Simulation summary

Q: What does r2SCAN ΔSCF on r2SCAN+rVV10 geometries give for a surface Hf atom (bonded to 6 O, and to N of the adsorbate; 1.5 Å below the adsorbate-free surface's top heavy atom; one of 2 alike) beside intact adsorbed Al(NMe2)3 on hydroxylated monoclinic HfO2(-111), with 2.3 terminal OH and 2.3 bridging OH per nm² (coverage 0.76 per nm²) (remark: its lab check passed, but had no case like this; its calibration, in a metal, may not carry over; less sure, as electrons probably drifted into a level that the hole pulls down; less sure for a transition metal in a compound)?
A: The E_B(Hf 4f7/2) (adsorbate-free surface E_vac = 0, calibrated to one experimental line) is 21.34 eV.